DFT results

vacancy-compensated Gd-doped Pca2₁ ZrO2, Gd on 12.5% of cation sites and vacancies on 3.12% of O sites, +2% biaxial strain relative to the polar phase's (111) plane, lowest-energy orientation for this phase, one Zr28Gd4O62 SQS cell
functional: r²SCAN+rVV10
remark: the best-oriented polar phase is strongly distorted
effective coordination number of Gd: 7.0
average bond length l_av of Gd: 2.348 angstrom
effective coordination number of Zr: 6.3
average bond length l_av of Zr: 2.142 angstrom
effective coordination number of O: 3.2
average bond length l_av of O: 2.158 angstrom

polar orthorhombic (Pca21) Hf0.5Zr0.5O2 with Gd on 6.25% of the cation sites and compensating vacancies on 1.56% of the O sites, clamped to the polar phase's (001) plane at +2% biaxial strain, in its own lowest orientation, one quasi-random Hf15Zr15Gd2O63 cell
functional: r²SCAN+rVV10
effective coordination number of Gd: 6.4
average bond length l_av of Gd: 2.306 angstrom
effective coordination number of Hf: 6.6
average bond length l_av of Hf: 2.139 angstrom
effective coordination number of Zr: 6.5
average bond length l_av of Zr: 2.148 angstrom

perovskite (BaTiO3)_8 cell with Gd occupying 2 of the Ba positions and 1 more left vacant, lowest-energy configuration found, relaxed to zero stress, space group P4mm
functional: r²SCAN+rVV10
remark: not checked against measurements; functionals give different forms of the perovskite cell
effective coordination number of Gd: 7.7
largest Gd displacement magnitude u_max from ideal positions: 0.82 angstrom
mean distance between titanium and its coordinating neighbours: 1.913 angstrom
minimum first-shell bond length R_min of Ti: 1.790 angstrom
effective coordination number of Ti: 4.8
largest Ti displacement magnitude u_max from ideal positions: 0.34 angstrom